Task: estimate the DFT (r2SCAN) result for a Ga atom (bonded to 4 O; 3.09 Å from the defect) at an O vacancy (charge +2; the missing O was bonded to 2 Ga and 1 Zn; nearest metals Zn at 2.1 Å, Ga at 2.1 Å, Ga at 2.5 Å, Ga at 3.1 Å and Ga at 3.7 Å) in amorphous ternary oxide containing gallium and zinc in a mole ratio of 1 to 1 (remark: such values missed their lab check; a learned potential made the glass; includes a lasting rearrangement of the glass; the sign means little, as η is near 1).
Answer: C_Q (e²qQ/h) of ⁷¹Ga 16.4 MHz and ηQ 0.94

Task: estimate the LAK on r²SCAN geometries result for a Ga atom (with a share of the trapped electrons; neighbours O at 1.87, 1.91 and 1.96 Å; nearest metal Ga at 2.66 Å; 1.73 Å from the defect) at an O vacancy (charge 0; the missing O was bonded to 1 In and 2 Ga; nearest metals Ga at 1.5 Å, Ga at 1.7 Å, In at 2.2 Å, Ga at 3.5 Å and Ga at 3.6 Å) in amorphous ternary oxide containing indium and gallium in a mole ratio of 1 to 5 (remark: such values missed their lab check; a learned potential made the glass).
Answer: C_Q (e²qQ/h) of ⁷¹Ga 20.4 MHz and ηQ 0.50

Q: What does LAK on r²SCAN geometries give for a Ga atom (bonded to 4 O; 3.84 Å from the defect) at interstitial H (charge -1; as H on metal; nearest metals Ga at 1.8 Å, In at 1.9 Å, Ga at 2.8 Å, Ga at 3.0 Å and Zn at 3.2 Å) in amorphous In-Ga-Zn-O (In:Ga:Zn = 1:4:1) (remark: such values missed their lab check; a learned potential made the glass; usually not the lowest form at this charge)?
A: The C_Q (e²qQ/h) of ⁷¹Ga is -11.6 MHz.

Q: What does DFT (r2SCAN) give for a Ga atom (bonded to 4 O; 1.93 Å from the defect) at an O vacancy (charge +2; the missing O was bonded to 1 In and 2 Ga; nearest metals Ga at 1.9 Å, In at 2.0 Å, Ga at 2.2 Å, In at 2.9 Å and Ga at 3.6 Å) in amorphous In-Ga-Zn-O (In:Ga:Zn = 2:3:1) (remark: such values missed their lab check; a learned potential made the glass; includes a lasting rearrangement of the glass)?
A: The C_Q (e²qQ/h) of ⁷¹Ga is -13.1 MHz and the ηQ is 0.61.